| Formula | Symmetry | System | expt. | Functional | Remark | Result |
|---|---|---|---|---|---|---|
| Mg<sub>2</sub>AgH<sub>5</sub> | Cmcm | - | - | r²SCAN | - | volume per atom 10.8 Å³ per atom |
| Co<sub>4</sub>Au | I4/m | non-spin-polarized | - | HISS | - | calculated electronic band gap 0.00 eV |
| C<sub>8</sub>H<sub>2</sub>Cl<sub>4</sub>O<sub>4</sub> | C2/m | pressure: 1.5 GPa | - | rVV10 | - | volume per atom 12.9 Å³ per atom |
| HoSH | P-6m2 | constrained to the HoSeH lattice | - | LDA | - | DOS near E<sub>F</sub> (about ±0.2 eV) 4.556 states/eV per atom; avg. Fermi velocity v<sub>F</sub> 0.233 10⁵ m/s; near-E<sub>F</sub> spin polarization -98.79 %; highest spin magnetic moment among all atomic sites 3.803 μB |
| HgPb2ZnSeTe3 | Pmm2 | - | - | B1WC | - | calculated electronic band gap 0.87 eV |
| TiSe<sub>2</sub> | P6<sub>3</sub>mc | pressure: 4 GPa | - | LDA | doubtful: it includes the strain energy of another functional's geometry | enthalpy relative to the R-3m phase -58.65 meV per atom |
| Mg<sub>3</sub>Nb<sub>2</sub>O<sub>8</sub> | C2/m | - | - | HSE06+BSE | - | exciton binding energy (lowest direct state) 1.688 eV; energy of the lowest optically active exciton 4.698 eV; onset energy of strong light absorption (abs. coeff. 10/μm) 5.256 eV; spectral reflectance at 589 nm 10.71 %; index of refraction n for 589 nm light 1.973 |
| SnHgSe<sub>2</sub> | I-42d | - | - | vdW-DF3-opt2 | - | volume per atom 33.8 Å³ per atom |
| BaF<sub>2</sub> | P4/nmm | -0.5% uniaxial deformation along [110] | unstrained BaF2 (cubic, Fm-3m): density = 4.83 g/cm³ (298 K) | HSE06 | - | cell parameter a 4.043 Å; c 6.742 Å; ρ 5.284 g/cc; mean nearest-neighbour distance 2.608 Å; shortest center-to-vertex distance in the Ba coordination polyhedron 2.595 Å; longest Ba bond length in the first coordination shell 2.993 Å |
| V<sub>4</sub>ZnAlC<sub>2</sub> | P-6m2 | +3% uniaxial deformation along [1-100] | - | HISS | - | DOS near E<sub>F</sub> (about ±0.2 eV) 0.462 states/eV per atom; E(ε) − E(0) 8.722 meV per atom; applied uniaxial stress (σ > 0 for tension) 7.978 GPa |
| Ti<sub>3</sub>VC<sub>2</sub>P<sub>2</sub> | P-3m1 | - | - | PBEsol | - | DOS near E<sub>F</sub> (about ±0.4 eV) 0.440 states/eV per atom |
| Nb<sub>4</sub>MnRu | Pmma | - | - | AM05 | doubtful: it includes the strain energy of another functional's geometry | E − E(Pmmn ordering) 4.154 meV per atom |
| Sb₄SSeTe₄ | - | two-dimensional structure | - | PBEsol | doubtful | electron affinity χ 4.10 eV |
| CCl<sub>3</sub>F<sub>3</sub>Si | C2/m | +1.6% uniaxial deformation along [100] | - | r2SCAN+D3(BJ) | - | electron effective mass m* 2.10 m_e |
| CdAl<sub>2</sub>O<sub>4</sub> | P-42m | - | - | MACE-MPA-0 (machine-learned potential) | - | isotropic shear modulus μ (Hill approximation) 40.95 GPa; E<sub>Hill</sub> 108.5 GPa; c<sub>11</sub> 135.2 GPa; c<sub>12</sub> 99.60 GPa; c<sub>13</sub> 73.70 GPa; c<sub>33</sub> 163.2 GPa |
| Ag<sub>2</sub>InSeS<sub>2</sub> | Cc | +3% biaxial strain in (001), no Poisson relaxation | - | r²SCAN | - | mean nearest-neighbour distance 2.530 Å; shortest center-to-vertex distance in the Ag coordination polyhedron 2.504 Å; longest Ag bond length in the first coordination shell 2.665 Å |
| La<sub>2</sub>CuO<sub>4</sub> | Cmce | +1.5% uniaxial deformation along [010] | - | PET-MAD-S 1.6 (machine-learned potential) | - | E(ε) − E(0) 1.585 meV per atom; applied uniaxial stress (σ > 0 for tension) 2.553 GPa |
| ZnLuAlSe<sub>4</sub> | I-4 | - | - | HSE06+BSE | - | optical transition energy (median) 5.498 eV |
| pyrochlore Sc2Si2O7 | Fd-3m | +4.5% shear strain between [001] and [110] | - | SCAN | - | electron effective mass m* 2.51 m_e |
| Ta6WMo | I4/mmm | - | - | TM | - | DOS near E<sub>F</sub> (about ±0.2 eV) 1.108 states/eV per atom |
| Cr<sub>2</sub>Mn<sub>3</sub>Al | P4/mmm | (100) biaxial strain, ε = +0.75% | - | TM | - | DOS near E<sub>F</sub> (about ±0.2 eV) 0.584 states/eV per atom; avg. in-plane stress (+ = tension) 4.544 GPa |
| Ta<sub>2</sub>W<sub>5</sub> | R-3m | - | - | HSE06 | - | volume per atom 16.3 Å³ per atom |
| CoCrS2Br2 | - | sheet, +1% uniaxial strain along a shortest lattice vector | - | PBEsol | - | highest spin magnetic moment among all atomic sites 2.820 μB; E(ε) − E(0) 0.730 meV per atom; 2D uniaxial stress σ (positive in tension) 0.979 N/m |
| MnCuCo₄Sn₂ | P4/mmm | - | - | r²SCAN | doubtful: it relaxed to a cell whose proportions differ from the given one's by over 8% | volume per atom 13.3 Å³ per atom |